Calculated properties

According to MACE-MPA-0+D3(BJ) (machine-learned potential), orthorhombic MgSn3O4 (#25) (remark: without LO-TO splitting) has an ω_max(Γ) of 591 cm-1. At the GGA-PBEsol level, trigonal CdMnTe2 (#156) (remark: not the ground state; without LO-TO splitting) shows an ω_max(Γ) of 185 cm-1. According to GGA-PBE, trigonal RuCu2Al6 (#164) (remark: without LO-TO splitting) has an ω_max(Γ) of 294 cm-1. According to PET-MAD-S 1.6 (machine-learned potential), orthorhombic TiTaS2 (#44) (remark: without LO-TO splitting) has an ω_max(Γ) of 372 cm-1. At the GGA-PBE level, orthorhombic FeTeS (#31) (remark: without LO-TO splitting) shows an ω_max(Γ) of 333 cm-1. According to SevenNet-l3i5 (machine-learned potential), trigonal Ni9Al2Ge (#164) (remark: without LO-TO splitting) has an ω_max(Γ) of 312 cm-1. According to MACE-MPA-0+D3(BJ) (machine-learned potential), monoclinic ordered Hf0.5Zr0.25Ti0.25S2 (#12) (remark: without LO-TO splitting) has an ω_max(Γ) of 339 cm-1. According to MACE-MPA-0 (machine-learned potential), monoclinic Ag2Ni3Sn2 (#8) (remark: without LO-TO splitting) has an ω_max(Γ) of 215 cm-1. According to GGA-PBE, TiNiCuZn (P4mm) (remark: without LO-TO splitting) has an ω_max(Γ) of 257 cm-1. At the MACE-MPA-0 (machine-learned potential) level, rhombohedral Al2NP (#166) (remark: without LO-TO splitting) shows an ω_max(Γ) of 341 cm-1. At the PET-OMat-S (machine-learned potential) level, rhombohedral ordered ZnS0.8Se0.2 (#160) (remark: without LO-TO splitting) shows an ω_max(Γ) of 325 cm-1. At the GGA-PBEsol level, orthorhombic Ti2CoAuGe2 (#31) (remark: without LO-TO splitting) shows an ω_max(Γ) of 295 cm-1.